Computed values

formula	space group	case	theory	remark	¹¹⁵In isotropic hyperfine constant [MHz]	¹¹⁵In anisotropic HF coupling A_aniso (A∥ = A_iso + 2A_aniso) [MHz]
IGZO	P2/m	Si_Ga–V_Ga center, Ga and Zn ordered in rows, charge -1, spin 1/2, about C1 symmetry, nucleus: In with 6 O at 2.09 to 2.29 Å, 4.83 Å from the atom with the most spin	r2SCAN on HSE06 geometries	this charge is never the stable one; the isotropic part lacks core polarization	-24.7	0.61
bixbyite In2O3	Ia-3	Mg on In's site, charge 0, spin 1/2, on the In site with 6 O at a mean 2.19 Å, about C2 symmetry, nucleus: In with 6 O at 2.17 to 2.23 Å, 2.23 Å from the atom with the most spin, mean of 2 alike	r2SCAN on HSE06 geometries	a lower, rearranged state exists; the isotropic part lacks core polarization	-64.6	-1.60
zinc-blende InP	F-43m	vacancy of In, charge 0, spin 1/2, about Cs symmetry, nucleus: In with 4 P at 2.55 to 2.56 Å, 4.33 Å from the atom with the most spin	PBEsol on HSE06 geometries	a lower, rearranged state exists; the state is in doubt; the isotropic part lacks core polarization	169	5.04
diamond cubic Si	Fd-3m	In on Si's site next to a vacancy of Si, charge -1, spin 1, about D3d symmetry, nucleus: In with 6 Si at 2.83 to 2.85 Å, part of the defect, 2.83 Å from the atom with the most spin	HSE06	the isotropic part lacks core polarization	-373	3.47